* surface decomposition of SiCl2CH3* to SiClCH3* + Cl* on the Si termination of tetragonal-phase MoSi2(112): optB88-vdW//rev-vdW-DF2 (remark: not checked against measurements) reaction energy (each species adsorbed separately) -0.22 eV
* amorphous HfO<sub>2</sub> sandwiched between Ti<sub>3</sub>AlC(001) electrodes, O atom (bonded to 4 Hf at 2.09 to 2.55 Å and 1 Ti at 2.42 Å; 2.4 Å into the amorphous HfO2 from the electrode's outer plane) in a stack: LAK ΔSCF on r2SCAN geometries (remark: atoms' shifts narrowly missed their lab check; one small model of the interface; the stack's own moments are left out; the oxide's binding energies are probably too high) core-level O 1s binding energy (from the Fermi level, calibrated to one measured line) 532.11 eV